* melt-quenched amorphous InGaZnO4 (quench rate 270 K/ps), O atom (bonded to 2 Ga and 1 Zn; 3.95 Å from the defect) at an O vacancy holding two H (charge +2; as one H on metal and a hydroxyl; the missing O was bonded to 1 In, 1 Ga and 2 Zn; nearest metals Ga at 1.8 Å, In at 2.1 Å, Zn at 2.4 Å, Zn at 2.5 Å and In at 3.5 Å): LAK on r2SCAN geometries (remark: such values missed their lab check; a learned potential made the glass) ¹⁷O quadrupolar coupling constant C_Q -3.64 MHz